First-principles data

formula  symmetry  case  method  remark  result
beta-Ga2O3  C2/m, no. 12  Ca at the Ga position, Ga site, CN = 6 (O), d_avg = 2.00 Å, M = 2 μB (q = +1), 1 μB (q = 0), metastable at q = 0  HSE06 hybrid DFT  -  configuration-coordinate difference ΔQ between the q = +1 and q = 0 equilibrium geometries 2.66 amu^½ Å; largest shift in atomic position between the relaxed +1 and 0 charge states 0.21 Å
F-43m phase of AlAs with Sn-for-Al substitution at 6.25% of the Al positions (doping level 1.4×10²¹ cm⁻³)  -  neutral dopants in a periodic supercell, undoped r2SCAN lattice parameters, without SOC  LAK on r2SCAN geometries  not checked against measurements; its carriers are neither clearly free nor bound  total magnetic moment per dopant 0.55 μB; magnetic moment of the tin atom 0.08 μB; magnetic moment on the neighbours of Sn 0.12 μB
InGaZnO4  P2/m  Mg on Zn's site next to N on O's site, with its cations ordered, on the O site with 2 Ga + 2 Zn neighbours at a mean 1.99 Å, net spin 2 μB at charge +3 and 1 μB at charge +2, in a metastable form at charge +3  HISS  one charge is never the lowest (negative U); the pair isn't bound at some charges; such values missed their lab check  photoluminescence linewidth at 0 K for recombination of a conduction-band electron with the defect in charge state +3 0.59 eV
Mn at the Ir/α-Al2O3 coincidence phase boundary, (111) plane of Ir against the Al-terminated (0001) plane of α-Al2O3  -  substituting on the most compressed Ir site, one solute atom per 0.77 nm², matched at 3:1 surface cells, rotated by 30°, Al2O3 strained by -1.1% and -1.1%  r2SCAN meta-GGA  not checked against measurements; an idealized interface, with no sites tried inside the Al2O3; the cell's two interfaces act on each other across the thin layer  impurity segregation energy with respect to the substitutional position in bulk Ir (negative = attractive) -0.42 eV
GaP  -  Rh at the Ga position, most stable geometry for each charge state  HSE06 hybrid DFT  the spin is unsure; not checked against measurements  (0/-1) charge transition level above the VBM at -1.5% hydrostatic volume change 0.952 eV; (0/-1) charge transition level above the VBM at +1.5% hydrostatic volume change 0.888 eV; thermodynamic transition level 0/-1 above the valence band edge for -2% biaxial strain on (001), in the most stable defect orientation 1.042 eV; thermodynamic transition level 0/-1 above the valence band edge for +2% biaxial strain on (001), in the most stable defect orientation 0.890 eV; thermodynamic transition level (0/-1) relative to the valence band maximum, uniaxial stress along [110] giving -1% strain, energetically preferred orientation 0.906 eV; thermodynamic transition level (0/-1) relative to the valence band maximum, uniaxial stress along [110] giving +1% strain, energetically preferred orientation 0.985 eV
GaSb  -  pair made of Ga on the Sb site and H at an interstitial site, charge -1, Cs but nearly C3v symmetry, local vibrational mode: the 2nd highest of 5, a bend or wag of H across its bonds to Ga and Ga  r2SCAN meta-GGA  less sure, as it changed much with one k-point  harmonic frequency 293 1/cm
wet-etch step in which aqueous HF2⁻ cleaves the Si-Si bond of the Si(OSiH3)(SiH3)2-SiH3 cluster representing the silicon underlying the native oxide  -  3 extra explicit H2O, [etchant] = 1 M, associative pathway  LC-ωPBE-D3(BJ)/SMD//B3LYP-D4  this method missed its lab check  Gibbs free energy of the reactant complex relative to the separated reactants at 25 °C 32.9 kJ/mol; first transition-state Gibbs energy referenced to infinitely separated reactants (silicon–fluorine bond formation and 2 hydrogen transfers, 25 °C) 52.9 kJ/mol; free-energy difference at 25 °C (first intermediate, an adduct, minus separated reactants) 50.4 kJ/mol; ΔG(IM2) relative to isolated reactants (bond cleaved, new group on central atom, T = 25 °C) 97.7 kJ/mol; Gibbs free energy change from the separated reactants to the product complex at 25 °C -67.3 kJ/mol
amorphous InGaO_x (In/Ga = 1/1)  -  In atom (bonded to 6 O at 2.05 to 2.49 Å), quenched sample no. 5, free of defects  r2SCAN meta-GGA  such values missed their lab check, which had only other elements; a learned potential made the glass; the sign means little, as η is near 1  QCC C_Q for In-115 137 MHz; ηQ 0.96
4H-SiC  -  Ni at an interstitial site, 4H, q = +1, 1 unpaired spin(s)  r2SCAN meta-GGA  rough, as its electronic state depends on the k-points  interatomic separation r(Ni-C) for the 2 C atoms closest to Ni 1.94 Å; Ni–C bond-stretching force constant (2 nearest C neighbours) 10.2 eV/Å²; separation between nickel and its 3rd closest neighbouring carbon atom 1.94 Å; Ni–C stretching force constant for the 3rd nearest C atom 11.8 eV/Å²; separation between nickel and its 4th closest neighboring carbon atom 2.06 Å; Ni–C stretching force constant for the 4th nearest C atom 6.4 eV/Å²
silanol-terminated SiO2 (α-cristobalite, (101) face) with 4.9 single ≡Si–OH sites per nm²  -  Cl atom (in CH3AlClO3; bonded to Al; accepting an H bond from O) of the adsorbed product of the step O-AlMeCl* + O3 → O-AlCl(CH2-OOOH)* (earlier: AlMe2Cl monomer binds at O-H and loses Me as CH4), areal coverage of 0.61 per square nanometer  r2SCAN+rVV10  the product may have lower forms  Cl–Al bond length 2.15 Å; length of the hydrogen bond accepted from oxygen, measured between H and the acceptor 2.17 Å; height above the topmost non-hydrogen atom of the adsorbate-free surface 1.9 Å
BAs  F-43m, no. 216  cadmium on the boron sublattice at the B-core 30° Shockley partial dislocation, Burgers vector 1/6⟨112⟩, line along ⟨110⟩, glide plane (111), core structure: glide set, with its core atoms paired along the line, one defect per 13.5 Å of line  r2SCAN meta-GGA  this method missed its lab check in Si; the clean dislocation would itself be charged; includes the potential of a charged line, which depends on the cell  segregation energy to the dislocation for charge state -1, sign chosen so that positive means attraction 1.03 eV
*H2O → *OH + *H on CH2CHCHCH2*-precovered Mo(110), 1.8 CH2CHCHCH2* nm⁻²  -  lateral cell area: 1.12 nm²  RPBE//rev-vdW-DF2  the layer has a lower arrangement that the search missed  energy barrier for the surface reaction from the adsorbed initial state 0.50 eV; activation barrier for the back reaction starting from separately adsorbed products 1.68 eV; transition-state destabilization relative to the clean surface, both energies referenced to the gas (positive = less stable) 0.09 eV
near-surface outward diffusion of atomic H in the Si-terminated ZrSi2(021) slab  -  axes c < a < b, 1.6 H atoms/nm², from its most stable site 2.58 to 5.16 Å deep to that up to 2.58 Å deep  BEEF-vdW on rescaled rev-vdW-DF2 geometries  not checked against measurements  overall electronic energy barrier (w/o ZPVE) 0.23 eV
bare (110)-oriented tungsten surface  -  Cl atom (in Cl3Si; bonded to Si) of the adsorbed product of the step SiCl4 → SiCl3* + Cl*, areal coverage of 0.88 per square nanometer  RPBE ΔSCF on r2SCAN+rVV10 geometries  not checked against measurements; the product may have lower forms; a charge-transfer final state, so the main line may lie higher  BE(Cl 2p3/2) + Φ(adsorbate-free surface) − BE(Cl 2p3/2, Cl bonded to Si in SiCl4 gas) -2.86 eV
diffusion of the interstitial F along the Σ7 (321)[-111] symmetric tilt grain boundary in CsCl-type RuAl  -  -  RPBE  not checked against measurements; some host atoms leave their sites in the lowest form  defect segregation energy with respect to bulk RuAl (negative = bound) -2.08 eV
bixbyite Y2O3  -  pair made of Zr at the Y position and an Y-site vacancy, charge -1, spin 1/2, on the Y site with 6 O at a mean 2.28 Å and the Y site with 6 O at a mean 2.28 Å, about C1 symmetry, nucleus: Y with 6 O at 2.20 to 2.37 Å, 2.28 Å from the atom with the most spin  r2SCAN on HSE06 geometries  this charge is never the stable one  net unpaired spin inside the atomic Voronoi polyhedron -0.011 electrons
gas-phase dissociative ionization e⁻ + SiMe2Ph → SiMe2 + Ph⁺ + 2 e⁻  -  -  CCSD(T)//ωB97X-D3(BJ)  not checked against measurements  thermochemical onset at 0 K 11.43 eV
Ge dangling bond back-bonded to two Ge and one O near the Al2O3/Ge(001) interface  -  0.9 Å into the Ge from interface 1, the upper (001) face of Ge against Al2O3, total charge -1, reaction: Ge-H + H in a bond of the channel → bare Ge + H2  HSE06 hybrid DFT  one path at one site in one model; not checked against measurements  energy of the transition state relative to the neutral dangling bond alone, H2 in the gas and an electron at the conduction edge of Ge 1.16 eV; energy of the final state relative to the neutral dangling bond alone, H2 in the gas and an electron at the conduction edge of Ge -0.44 eV
chlorine-passivated Si0.5Ge0.5(100)-2×1 surface with a single Cl bonded to every dimer atom  -  etch step (*GeCl)(*Si)2SiCl + Cl2(g) → (*Si)2SiCl2 + *GeCl2 (Cl2 breaking the Si-Ge dimer bond), initial d(Si–Cl) = 2.05 Å, d(Si–Si) = 2.34 and 2.36 Å, d(Si–Ge) = 2.47 Å at the reacting Si, 2.47 Å bond cleaved, 1.22 nm² supercell  r2SCAN+rVV10  a state is metallic, and so sensitive to the k-mesh; one random arrangement of the alloy  Si-Cl distance at the transition state (a bond that the reaction forms) 2.54 Å; Ge-Cl distance at the transition state (a bond that the reaction forms) 3.50 Å; TS bond distance of the Cl–Cl bond cleaved in the reaction 2.36 Å; scissile Si–Ge bond length in the transition structure 2.57 Å; transition-state imaginary frequency ν‡ (lower limit) 217 1/cm
gaseous Se(OEt)  -  name: ethoxoselenium  G0W0@ωB97X-D3(BJ)//ωB97X-D3(BJ)  not checked against measurements  ionisation energy of occupied level 7, counted from the highest, degenerate levels grouped 12.4 eV; ionisation energy of occupied level 8, counted from the highest, degenerate levels grouped 14.0 eV; ionisation energy of occupied level 9, counted from the highest, degenerate levels grouped 14.8 eV; ionisation energy of occupied level 10, counted from the highest, degenerate levels grouped 15.1 eV; ionisation energy of occupied level 11, counted from the highest, degenerate levels grouped 16.1 eV; ionisation energy of occupied level 12, counted from the highest, degenerate levels grouped 16.3 eV
tetragonal SrTiO3  -  Tc at the Ti position, total magnetization (μB): 2 for q = +1, 3 for q = 0  DD-r2SCAN  depends on the cell's size; may include a distortion of the host itself; such values missed their lab check  Eem for electron capture at q = +1 (vertical, if radiative) 1.06 eV; E_abs for electron photoemission to the conduction band from q = 0 (vertical) 2.97 eV; vertical emission energy for radiative hole capture at charge state 0 0.78 eV; Franck-Condon photoionization energy for hole release from charge +1 2.70 eV
ZrCl4 + CH3CH2OH → Zr(CH3CH2O)Cl3 + HCl protolysis transition state in the gas phase  -  on the singlet potential energy surface  ωB97X-D3(BJ)  -  bond-breaking Zr···Cl distance 2.77 Å; Mayer bond order of the breaking Zr–Cl bond 0.41; bond-breaking H···O distance 1.41 Å; Mayer bond order of the breaking H–O bond 0.21; r(Zr–O) for the bond being formed 2.00 Å; BO_Mayer(Zr–O) of the forming bond 0.77
gaseous GeF2(NH2)2  -  name: diaminodifluorogermane  binary-encounter-Bethe (BEB) theory on G0W0 levels//ωB97X-D3(BJ)  not checked against measurements  total cross section for ionization by electron impact at 100 eV 10.2 Å²; total cross section for ionization by electron impact at 200 eV 8.70 Å²; total cross section for ionization by electron impact at 500 eV 5.42 Å²; total cross section for ionization by electron impact at 1000 eV 3.36 Å²
α-Al2O3 with a hydroxylated (1-102) facet carrying terminal OH at 4.1 nm⁻² and bridged OH at 4.1 nm⁻²  -  C atom (bonded to H and 2 C; one of 5 alike) of intact adsorbed aniline, areal coverage of 0.82 per square nanometer  r2SCAN on r2SCAN+rVV10 geometries  -  Bader atomic charge q(C) in the electronic ground state -0.06 e; q_Bader(C) with the core hole (hole charge included) -1.27 e; increase in the adsorbate's Bader electron population with the core hole (an overestimate of the charge transfer) 0.11; CLS_max − CLS_min for C 1s over like atoms (initial state) 0.13 eV